1. thermal ALD of rhodium on Rh(111) with [RhCl(CO)2]2 as the precursor and CH3CH(CH3)OH as the co-reactant, doses: 10 Pa for 2 s then 100 Pa for 10 s, with 5 s purges: a mean-field microkinetic model on r2SCAN+rVV10//rev-vdW-DF2 (worse than guessing on published processes) (remark: this model missed its lab check; the model has no sink for the precursor's carbon, so any that stays limits growth; the slab's lower magnetic state isn't used; unlimited, CVD-like growth from an endless supply of gas; growth may be false, as it's under a layer whose volatility is assumed) net Rh deposition per ALD cycle at 300 °C 0.33 atoms/nm²